First-principles data

- a-SiO2 (4.1 OH/nm²), F atom (bonded to Ta; F-Ta 1.87 Å; one of 4 alike) of intact adsorbed TaF5, coverage 0.69 × 10¹⁴ cm⁻²: r2SCAN on r2SCAN+rVV10 geometries (remark: one small patch, and a learned potential made the glass; the surface is metastable, as it has a lower form) Bader charge of F (ground state) -0.63 e, Bader charge of F (with the core hole, counting its charge) 0.07 e, adsorbate's gain of Bader electrons with the core hole (which overstates the charge transfer) 0.09, range of the initial-state F 1s shifts over the like atoms (highest less lowest) 0.24 eV
- N on O's site in amorphous InGaZnO4 (cooled at 270 K/ps), mean over 4 sites with 1 In + 1 Ga + 2 Zn around the defect's anion, Fermi level at the conduction band minimum, against ½N2 and ½O2: HSE (remark: a learned potential made the glass; not checked against measurements, and a related check on crystals missed; a single hole may be bound too weakly) formation energy (charge 0) 4.84 eV